First-principles data

formula & case & method & remark & electric quadrupole coupling constant C_Q of the O-17 nucleus [MHz] \\
\hline
low-density amorphous structure of InGaZnO$_4$ at 5.53 grams per cubic centimetre & O atom (bonded to 1 In, 1 Ga and 1 Zn; 3.86 Å from the defect) at an O vacancy (charge 0; the missing O was bonded to 1 In and 2 Ga; nearest metals Ga at 1.5 Å, In at 1.7 Å, Ga at 2.5 Å, Zn at 3.3 Å and In at 3.4 Å) & HSE06 on r2SCAN geometries & such values missed their lab check; a learned potential made the glass & 5.37 \\